DFT results

| compound | case | theory | remark | QCC C_Q for In-115 [MHz] |
|---|---|---|---|---|
| a-InGaZnO₄ | In atom (bonded to 6 O at 2.07 to 2.42 Å), defect-free, quenched sample 1 | HSE06 on r²SCAN geometries | such values missed their lab check, which had only other elements; a learned potential made the glass | 126 |